bare bixbyite In2O3(111), etch step CCl4(g) → CCl3 (near the surface, with no covalent bond to it) + Cl (on 2 In), where the CCl3 is held as a cation (CCl4 breaking its C-Cl bond), 1.78 nm² cell by r2SCAN+rVV10 → Cl-C distance at the transition state (a bond that the reaction breaks) 2.55 Å
adsorbate-free, SrO-terminated (001) slab of tetragonal SrTiO₃, etch step CCl4(g) → CCl3 (on 1 Sr) + Cl (on 2 Sr), where the CCl3 is held only through its Cl, with no bond from its C to the surface (CCl4 breaking its C-Cl bond), 1.21 nm^2 surface supercell by r2SCAN+rVV10 (remark: a structure isn't fully relaxed) → Cl-C distance at the transition state (a bond that the reaction breaks) 3.13 Å, lower bound on the transition state's imaginary frequency 84 cm-1